First-principles data

crystal, symmetry, case, method, result
Ga2S3, Cm, "Zn substituting for Ga (site 4 of 4), 1 in 12", r2SCAN meta-GGA, substitution energy 0.38 eV
monoclinic MgZrGe2O7, #5, "H_i[0], simulation box of 33 atoms", rev-vdW-DF2, net spin moment of the cell 1 μB; largest spin moment on one atom 0.302 μB
trigonal Cd2Hg3ZnS6, #156, -, PBE0, calculated widest gap near the Fermi level 1.797 eV; calculated gap between filled and empty levels 1.797 eV
palmierite-type Ba3Nb2O8, R-3m, "Sn substituting for Nb, 1 in 4", r2SCAN meta-GGA, lattice constant a 6.033 Å; lattice constant c 21.61 Å; mean distance from the doped site to its 4 nearest neighbours 1.950 Å; change in volume per atom 0.208 %